Simulation summary

crystal & system & theory & remark & log10 k_fwd (s⁻¹) at 200 °C & log10 k_fwd (s⁻¹) at 300 °C & log10 k_fwd (s⁻¹) at 400 °C & log10 of the reactive sticking probability at 300 °C \\
\hline
the reaction Rh(MeCp)(chd)* → Rh(cyclo[CH2CHCHCHCHCH])(MeCp)* + H* on Rh(211) & chd: 1,3-cyclohexadiene & harmonic transition-state theory on rev-vdW-DF2 & this method missed its lab check on barriers; DFT didn't follow the whole path & 12.0 & 12.2 & 12.3 & 0.0 \\